Calculated properties

Sr4Ti3O10 in the Ruddlesden-Popper structure with 4 substitutional Ba on the Sr sublattice per 2-formula-unit cell, lowest-energy supercell configuration found, free of stress, orthorhombic Fmm2 / r2SCAN+rVV10 (remark: not checked against measurements) / average bond length d_av of Sr: 2.654 Å / shortest Sr–X bond (X = any bonded atom): 2.467 Å / Sr effective coordination number: 8.4 / maximum displacement of strontium atoms from their ideal sites: 0.05 Å / average bond length d_av of Ba: 2.816 Å / shortest Ba–X bond (X = any bonded atom): 2.766 Å
polar orthorhombic (Pca21) Hf0.5Zr0.5O2 with Sr on 3.12% of the cation sites and compensating vacancies on 1.56% of the O sites, (111) film at -1% biaxial strain, one quasi-random Zr16Hf15SrO63 cell / r2SCAN+rVV10 / average first-shell bond length of Sr: 2.433 Å
SrTiO3–SrHfO3 perovskite superlattice with (001) orientation, 3/1 periodicity in cation planes, stress-free cell of Pc symmetry / r2SCAN+rVV10 (remark: not checked against measurements; its symmetry isn't settled) / average bond length d_av of Sr: 2.734 Å / shortest Sr–X bond (X = any bonded atom): 2.524 Å / Sr effective coordination number: 10.8 / maximum displacement of strontium atoms from their ideal sites: 0.17 Å / average bond length d_av of Ti: 1.949 Å / shortest Ti–X bond (X = any bonded atom): 1.886 Å